First-principles data

We ran PET-MAD-S 1.6 (machine-learned potential) on WRu2Ag (Fm-3m, cubic) and found that its formation energy is 0.3 eV/atom. We ran DFT (r2SCAN) on YLi2B2C (I4/mmm, tetragonal) and found that its formation energy is -0.3 eV/atom. When TaNb (Pm-3m, cubic) is calculated with PW91, the formation energy is 0.0 eV/atom. When Al3PN2 (I-4m2, tetragonal) is calculated with DFT (PBE), the formation energy is -0.9 eV/atom. When L1₂-ordered AgPt3 is calculated with revTPSS (remark: doubtful: it includes the strain energy of another functional's geometry), the formation energy is 0.0 eV/atom. When In2BP2As (I-4m2, tetragonal) is calculated with LAK (remark: doubtful: it includes the strain energy of another functional's geometry), the formation energy is 0.0 eV/atom. When TaRu2Al (P4/mmm, tetragonal) is calculated with DFT (r2SCAN), the formation energy is -0.7 eV/atom. We ran DFT (PBEsol) on TaNi2 (I4/mmm) and found that its formation energy is -0.3 eV/atom.